crystal; space group; case; functional; remark; result
hydroxylated α-Al2O3(0001) slab carrying 15.3 bridging OH groups per square nanometre; -; reaction O-H* + GeMe4 → O-GeMe3* + CH4 (first ligand exchange), periodic cell with a 1.37 nm² cross section; HSE06-D3(BJ)//r2SCAN+rVV10; r2SCAN+rVV10 missed its lab check on barriers; "barrier height ΔE‡ referenced to the adsorbed reactant state 2.56 eV; ΔE‡ relative to separated reactants 2.02 eV; backward activation energy from the adsorbed product complex 1.58 eV; overall barrier height including desorption, max(Ej − Ei) over all states i and later states j 2.56 eV"
CO on p(2×2)-O/Pt(111), 0.25 ML O in fcc hollows; -; not dissociated, surface concentration 0.94E14 cm-2; r2SCAN+rVV10; "at best metastable, as a reacted form is lower in r2SCAN+rVV10; a bond of the surface opens"; "E_def(surface) 2.30 eV; deformation energy of the adsorbate 0.24 eV; adsorbate-surface interaction energy relative to the deformed fragments -4.38 eV; dispersion component of the adsorption energy from the nonlocal correlation functional -0.14 eV; change in vibrational zero-point energy (ZPE) due to adsorption 0.11 eV; top harmonic vibrational wavenumber of the adsorbate 1790 cm^-1"
RuCl4* dissociation to RuCl3* + Cl* on B/Ru(0001) with 23.6 B atoms/nm²; -; simulation cell of 1.02 nm² in the surface plane; optB88-vdW//rev-vdW-DF2; "the same calculation in rev-vdW-DF2 missed its lab check on clean surfaces' barriers; the surface itself rearranges; a bond is so stretched that an adsorbate may be little more than its pieces; an adsorbed state may be short-lived; the layer has a lower arrangement that the search missed; the barrier may be far too high, as the path may not begin at the reactant's lowest pose; the layer rearranges into a higher form than its reference, and a lower one may exist; the search may have missed a lower arrangement of the layer"; activation barrier relative to the adsorbed reactant 0.45 eV
rhombohedral LaAlO3; R-3c; N on O's site next to interstitial H, charge 0, C1 symmetry, local vibrational mode: the highest of 2, mainly a stretch of N-H; r2SCAN; -; "anharmonic fundamental wavenumber without mode coupling 3429 cm^-1; ν_anh(0→2) 6708 cm^-1; anharmonically corrected fundamental band position after H-to-D exchange 2528 cm^-1; anharmonicity-corrected H/D isotopic wavenumber ratio 1.356; (ν_anh − ν_harm)/ν_harm -4.1 %"
am-Ga2O3; -; "H atom (neighbours Ga at 1.59 Å (which has 3 O); nearest O at 2.56 and 2.58 Å) at an O vacancy holding two H (charge 0; as two H on metals; the missing O was bonded to 3 Ga; nearest metals Ga at 1.9 Å, Ga at 2.2 Å, Ga at 2.6 Å, Ga at 2.7 Å and Ga at 2.9 Å)"; HSE06 on r2SCAN geometries; "such values missed their lab check, which had only other elements; a learned potential made the glass"; "NQCC C_Q for ²H 0.071 MHz; η (EFG) 0.04"
amorphous SiO2 with 4.1 F per nm²; -; ligand transfer F* + GeCl4 → Cl* + GeFCl3, which hands Cl to a top Si atom (originally bonded to 3 O and 1 F), 1.45 nm² cell; transition-state theory on RPBE//r2SCAN+rVV10; "r2SCAN+rVV10 missed its lab check on barriers; one patch of a glass that a learned potential made; the surface is metastable, as it has a lower form"; "log10 of the rate per vacant site in s⁻¹ for barrier crossing from the gas phase, 1 Torr and 150 °C -29.1; log10 of the rate per vacant site in s⁻¹ for barrier crossing from the gas phase, 1 Torr and 250 °C -23.4; log10 of the rate per vacant site in s⁻¹ for barrier crossing from the gas phase, 1 Torr and 350 °C -19.5"
monoclinic zirconia; -; bismuth on the zirconium site (BiZr), spin-polarized, total moment 1 μB at charge state 0 and 0 μB at charge state -1; DD-r2SCAN; "one charge is never the lowest (negative U); the host also self-traps holes; such values missed their lab check"; PL band width W(0 K) for hole capture by the -1 state 0.54 eV
amorphous gallium-zinc oxide (2:1 Ga:Zn); -; "Ga atom (neighbours O at 1.78, 1.85, 1.86 and 1.90 Å; nearest metal Ga at 2.85 Å), defect-free quenched configuration #7"; r2SCAN ΔSCF; "not checked against measurements; a learned potential made the glass"; Ga 2p core-level binding energy shift relative to the Ga average in the defect-free film -0.02 eV
one scandium atom incorporated on the nickel sublattice of NiSi at 1.7 Å below the Ni/Si-terminated (111) face; -; axis convention b < a < c, Sc relaxes away from the substitutional site; BEEF-vdW on rescaled rev-vdW-DF2 geometries; "the same calculation in rev-vdW-DF2 missed its lab check on pure metals; a host atom moved far off its site; metastable, as a structure with a displaced host atom lies lower; reference state: metastable, as a structure with a displaced host atom lies lower"; segregation energy relative to the equivalent site 4.0 Å below the surface (negative if this site is favored) -1.29 eV
zinc-blende gallium phosphide; -; rhenium on the gallium site (ReGa), spin-polarized, total moment 0 μB at charge state 0 and 1 μB at charge state -1; HISS; such values missed their lab check; "reorganization energy in charge state 0, from the optimized geometry of charge state -1 0.18 eV; Huang–Rhys factor for lattice relaxation after the charge-state change -1 → 0, evaluated in charge state 0 9.4; ħω_eff, charge state q = 0, along the 0/-1 configuration coordinate 18 meV; reorganization energy in charge state -1, from the optimized geometry of charge state 0 0.17 eV; Huang–Rhys factor for lattice relaxation after the charge-state change 0 → -1, evaluated in charge state -1 9.2; ħω_eff, charge state q = -1, along the 0/-1 configuration coordinate 17 meV"
Co segregated to the coincidence interface between Mo(110) and Ti(0001); -; site: most stable interstitial, area per solute: 1.05 nm², matched surface cells: 15:14, rotation: 0.4°, Ti strain: 1.4% and -0.6%; r2SCAN; "not checked against measurements; an idealized interface, with no sites tried inside the Ti; the partner has distorted"; E_seg relative to a substitutional site in bulk Mo (negative if bound) -1.75 eV
N replacing O, plus added F, near the interface of an amorphous Al2O3 layer on amorphous InGaZnO4; -; in the amorphous InGaZnO4, 6.5 Å away from interface 1; TASK; "one site in one model; shallow levels aren't counted; includes a wider rearrangement of the stack; its depth differs with its charge"; thermodynamically stable charge state with EF at the valence band maximum of amorphous InGaZnO4 6 e
phosphosilicate glass (P/Si molar ratio 0.125, simulated as Si32P4O74); -; reaction Si-O + CH3OH → Si-OCH3 + H-O of one molecule with one Si-O bond, at one 1.63 Å bond selected for a low transition-state energy, attacked Si coordinated by 4 O, leaving O by 1 P and 1 Si, Si–O–P angle 155°; r2SCAN on r2SCAN+rVV10 geometries; "barely checked against measurements; the glass is a bond-switching model; probably about 0.2 eV too low, to judge by coupled cluster on molecules"; "energy of the activated complex relative to the free gas and the bare glass 0.60 eV; barrier height from the molecule's lowest-energy configuration adjacent to the bond 0.76 eV"
Co(CO) adsorbed on Al/Co-terminated CoAl(110) precovered with 5.5 AlCl per nm²; -; 0.91 nm² cell; rev-vdW-DF2; -; "net QTAIM charge on the adsorbate -1.50 e; ΔWF on adsorption 0.60 eV; top harmonic vibrational frequency of the adsorbed species 1938 cm^-1"
bare MgO(100); -; recoil ejection of O from the surface, kick 50° from the outward normal at a random open azimuth to the O atom, which has 5 O-Mg bonds to the surface and is outermost, 1.41 nm² cell at 0 K, one trajectory after a recoil of 13.41 eV; r2SCAN molecular dynamics; -; "atomic-sphere-projected spin magnetic moment of the oxygen at 6.56 fs into the trajectory 0.00 μ_B; atomic-sphere-projected spin magnetic moment of the oxygen at 13.24 fs into the trajectory 0.00 μ_B; atomic-sphere-projected spin magnetic moment of the oxygen at 19.88 fs into the trajectory 0.53 μ_B; atomic-sphere-projected spin magnetic moment of the oxygen at 26.22 fs into the trajectory 0.66 μ_B; atomic-sphere-projected spin magnetic moment of the oxygen at 34.51 fs into the trajectory 0.72 μ_B; atomic-sphere-projected spin magnetic moment of the oxygen at 43.84 fs into the trajectory 0.93 μ_B"
IGZO (InGaZnO4); No. 10; gallium vacancy next to zinc on the gallium site (VGa–ZnGa), ordered cation arrangement, net magnetization 1 μB (q = -1), 0 μB (q = -2); r2SCAN; "one charge is never the lowest (negative U); the spin is unsure; the pair isn't bound at some charges; from an extrapolated curve; such values missed their lab check"; reorganization energy in charge state -1, from the optimized geometry of charge state -2 0.96 eV